Crystal, Symmetry, Theory, N(E) within ~0.4 eV of EF [states/eV per atom]
LaY2In3, P4/mmm, vdW-DF-C09, 0.646